Calculated properties

Compound & Case & Theory & Remark & Result \\
\hline
amorphous Al2O3 with 7.2 OH per nm² & reaction O-H* + AsH3 → O-AsH2* + H2 (with that O pulled off the surface in the product's settled form, so that the unit has no bond to the surface), 1.11 nm² cell, gas at 10 Pa & transition-state theory on optB88-vdW//r2SCAN+rVV10 & not checked against measurements; a product has no bond to the surface, and might desorb; includes a surface proton's move; one patch of a glass that a learned potential made; the slab has a lower form & common logarithm of k_des in s⁻¹ for the volatile product at 250 °C 12.9 \\
bare Pt(111) & reaction C6H9* + H2 → hexyne + H* at a full inhibitor layer of 3-hexyne (bound by hexyne → C6H9* + ½ H2; 3.0 per nm²), 1.67 nm² cell, gas at 10 Pa & transition-state theory on r2SCAN+rVV10 & this method missed its lab check on layers' densities and losses & common logarithm of k_des in s⁻¹ for the volatile product at 250 °C -2.3; log10 of the probability of reaction per gas-surface collision at 250 °C -10.7 \\
(101) surface of α-cristobalite SiO2 with 4.9 single Si-OH groups per nm² & reaction Ru(PhEt)(Et-chd) → Ru(PhEt)* + Et-chd (with further changes of bonds; Ru(PhEt)(Et-chd) = (1-ethyl-1,4-cyclohexadiene)(ethylbenzene)ruthenium), 1.63 nm² supercell, gas pressure 10 Pa & transition-state theory on optB88-vdW//r2SCAN+rVV10 & not checked against measurements; other bonds change too; with estimated vibrations & common logarithm of k_des in s⁻¹ for the volatile product at 250 °C 12.4 \\
hydroxyl-covered (-111) face of monoclinic-phase HfO2 with 2.3 singly coordinated and 2.3 bridging OH species per nm² & reaction [C6H6N]* + HfCl4 → Cl* + [C6H6N]HfCl3 at a full inhibitor layer of aniline (bound by aniline + OH* → C6H6N* + H2O; 4.6 per nm²), 1.31 nm² supercell, gas pressure 10 Pa & transition-state theory on optB88-vdW//r2SCAN+rVV10 & not checked against measurements; with estimated vibrations & common logarithm of k_des in s⁻¹ for the volatile product at 250 °C 11.9 \\
TiN (100), bare & reaction [C6H6N]* + Mo(PhEt)2 → [C6H6N]Mo(PhEt)* + PhEt (Mo(PhEt)2 = bis(ethylbenzene)molybdenum) at a full inhibitor layer of aniline (bound by aniline → C6H6N* + ½ H2; 4.5 per nm²), less one molecule per cell,, 1.78 nm² supercell, gas pressure 10 Pa & transition-state theory on optB88-vdW//r2SCAN+rVV10 & not checked against measurements; with estimated vibrations & common logarithm of k_des in s⁻¹ for the volatile product at 250 °C 10.5 \\
H-covered Si0.5Ge0.5(100)-(2×1) in which both atoms of every dimer carry one H each & reaction Ge-H* + B2H6 → Ge-B2H5* + H2, 1.22 nm² supercell, gas pressure 10 Pa & transition-state theory on HSE06-D3(BJ)//r2SCAN+rVV10 & not checked against measurements; one random arrangement of the alloy; other bonds change too & common logarithm of k_des in s⁻¹ for the volatile product at 250 °C 12.0 \\